DFT results

We ran HSE on CsNaVF2Br4 (space group I-4m2) and found that its magnetic moment per atom is 0.11 μB/atom.